## GaAl3As2PSb in Cm
r2SCAN meta-GGA results
lowest ω_opt(Γ) (< 0 if imaginary): 85.47 cm^-1

## TiSi2S6 in P-31m
DFT (PBEsol) results
lowest ω_opt(Γ) (< 0 if imaginary): 159.6 cm^-1

## rhombohedral Ga2In3P4Sb in #160
DFT (PBEsol) results
lowest ω_opt(Γ) (< 0 if imaginary): 26.97 cm^-1

## tetragonal CaGe2PtSi in #107
HSE06 hybrid DFT results
lowest ω_opt(Γ) (< 0 if imaginary): 105.9 cm^-1

## ScGaAlN3 in Imm2, -1.5% uniaxial strain along [010]
r2SCAN meta-GGA results
lowest ω_opt(Γ) (< 0 if imaginary): 161.6 cm^-1
isotropic average of the lattice thermal conductivity tensor at 300 K: 8.110 W/m-K
κl,avg (300 K, no isotope scattering): 8.126 W/m-K

## orthorhombic MgN2Si
r2SCAN+D3(BJ) results
lowest ω_opt(Γ) (< 0 if imaginary): 223.4 cm^-1
orientationally averaged electronic relative permittivity εr,∞: 4.061
orientationally averaged refractive index in the long-wavelength limit: 2.015

## tetragonal Ba2Cl2MgS2 in #139
BLYP results
lowest ω_opt(Γ) (< 0 if imaginary): 25.65 cm^-1
orientationally averaged electronic relative permittivity εr,∞: 3.819
orientationally averaged refractive index in the long-wavelength limit: 1.954
double refraction (ne − no): -0.069

## NiAs-type AlAs in #194, ε_biax = -1.2% in the (0001) plane
DFT-LDA results
lowest ω_opt(Γ) (< 0 if imaginary): 152.1 cm^-1

## rhombohedral SSbZr2 in #160
MACE-MPA-0 (machine-learned potential) results
lowest ω_opt(Γ) (< 0 if imaginary): 116.9 cm^-1

## tetragonal CaRuSn in #129
DFT (PBEsol) results
lowest ω_opt(Γ) (< 0 if imaginary): 90.52 cm^-1

## rhombohedral AuF6K in #148, using the RbAuF6 cell parameters
r2SCAN meta-GGA results
lowest ω_opt(Γ) (< 0 if imaginary): 60.67 cm^-1
orientationally averaged electronic relative permittivity εr,∞: 2.361
orientationally averaged refractive index in the long-wavelength limit: 1.536
double refraction (ne − no): 0.037

## orthorhombic MoS4Zr in #59, +3.6% uniaxial deformation along [100], cell otherwise fixed
GFN1-xTB (tight binding) results
remark: doubtful: it relaxed to a cell whose proportions differ from the given one's by over 8%
lowest ω_opt(Γ) (< 0 if imaginary): 23.98 cm^-1

## orthorhombic Ru3V in #25
MACE-MPA-0 (machine-learned potential) results
lowest ω_opt(Γ) (< 0 if imaginary): 103.0 cm^-1

## tetragonal AgC2K in #123, -2.25% (110) biaxial strain, out-of-plane dimension fixed
HSE06 hybrid DFT results
lowest ω_opt(Γ) (< 0 if imaginary): 67.13 cm^-1

## cubic C4HfV3 in #221
r2SCAN meta-GGA results
lowest ω_opt(Γ) (< 0 if imaginary): 171.4 cm^-1

## wurtzite CdS in #186, -2.25% uniaxial deformation along [1-100], cell otherwise fixed
HSE06 hybrid DFT results
lowest ω_opt(Γ) (< 0 if imaginary): 42.91 cm^-1

## rhombohedral Lu2MgO6Si in #148
DFT (PBEsol) results
lowest ω_opt(Γ) (< 0 if imaginary): 90.77 cm^-1
orientationally averaged electronic relative permittivity εr,∞: 4.189
orientationally averaged refractive index in the long-wavelength limit: 2.047

## tetragonal AlHfO6Ta in #102, using the ScHfTaO6 cell parameters
r2SCAN meta-GGA results
lowest ω_opt(Γ) (< 0 if imaginary): 38.20 cm^-1
orientationally averaged electronic relative permittivity εr,∞: 4.399
orientationally averaged refractive index in the long-wavelength limit: 2.097
double refraction (ne − no): 0.132

## monoclinic CsKLi2O2 in #8
DFT (PBEsol) results
lowest ω_opt(Γ) (< 0 if imaginary): 46.95 cm^-1
orientationally averaged electronic relative permittivity εr,∞: 3.419
orientationally averaged refractive index in the long-wavelength limit: 1.849

## rhombohedral CaCu4Sb2 in #166
MACE-MPA-0 (machine-learned potential) results
lowest ω_opt(Γ) (< 0 if imaginary): 31.65 cm^-1

## orthorhombic LaO4Ta, ε_biax = +3% in the (100) plane
PET-MAD-S 1.6 (machine-learned potential) results
lowest ω_opt(Γ) (< 0 if imaginary): 65.52 cm^-1

## orthorhombic Cu2O3Pb in #65, using the BaCu2O3 cell parameters
DFT-LDA results
lowest ω_opt(Γ) (< 0 if imaginary): -182.8 cm^-1

## tetragonal OScSe2Y in #129
DFT (PBEsol) results
lowest ω_opt(Γ) (< 0 if imaginary): 21.33 cm^-1

## trigonal Hg2Mg2SSe3 in #156
HISS results
lowest ω_opt(Γ) (< 0 if imaginary): 23.44 cm^-1